La₂Ni₈B₂H (space group Cmm2, #35); r2SCAN meta-GGA; net spin moment 0.00 μ_B/atom
calcium cobalt silicide Ca₂Co₂Si (space group Immm, #71); r2SCAN meta-GGA; maximum atomic magnetic moment μ_max 1.39 μB; net magnetization 0.25 T; spin polarization ratio at the Fermi energy (absolute value) 7 %; magnetic energy difference ΔE = E_other − EFM (lowest-energy other order) 12 meV per magnetic atom
Mn2BC2 (space group I4/mmm); r2SCAN meta-GGA; net spin moment 0.00 μ_B/atom
Rb₄I₃Br (space group Pm3̄m, #221); r²SCAN+rVV10; net spin moment 0.00 μ_B/atom
hafnium cobalt nickel silicide Hf₂Co₃Ni₃Si₄ (space group P6/mmm, #191); r2SCAN meta-GGA; mean atomic volume 12.6 Å3/atom
Gd2Ni3B3C2 (space group P4/nmm); r2SCAN meta-GGA; mean atomic volume 11.4 Å3/atom
Hf-Sn compound Hf₅Sn₄ (space group P6₃/mcm, #193); r2SCAN meta-GGA; net spin moment 0.00 μ_B/atom
Mn-Au-In compound MnAuIn (space group F4̄3m, #216); r2SCAN meta-GGA; net spin moment 1.37 μ_B/atom
Cu2(AsO4)Br (space group P21/m); r²SCAN+rVV10; E_form -0.93 eV/atom
niobium copper silicide NbCuSi₂ (space group P4/nmm, #129); r2SCAN meta-GGA; crystallographic density Dx 6.32 g/cm³; energy relative to competing phases -41 meV/atom; atomisation energy per atom 5.37 eV/atom; DOS at the Fermi level 0.15 per eV per atom
SrCu3O4 (space group P4/mmm); r²SCAN+rVV10 (remark: the magnetic order is undecided); net spin moment 0.00 μ_B/atom
double perovskite La₂NiRuO₆; r²SCAN+U; computed smallest direct band-gap energy Eg,dir 0.43 eV
rubidium potassium aluminum fluoride Rb₂KAlF₆ (space group Fm3̄m, #225); r2SCAN meta-GGA; crystallographic density Dx 3.60 g/cm³; energy relative to competing phases -19 meV/atom; atomisation energy per atom 4.56 eV/atom [experiment: density = 3.554 g/cm³ (elpasolite, single crystal, 293 K, X-ray density, single-crystal X-ray diffraction)]
LaNiCu3Zn (space group P-6m2); r2SCAN meta-GGA; G 32.7 GPa; Young's modulus (Y) 89 GPa
Nb-Ni-Be compound Nb₂Ni₂Be₁₅ (space group R3̄m, #166); r2SCAN meta-GGA; computed Eg 0.00 eV
PbBrCl (space group Pnma, #62); r²SCAN+rVV10; crystallographic density Dx 6.58 g/cm³; energy relative to competing phases -18 meV/atom; atomisation energy per atom 3.24 eV/atom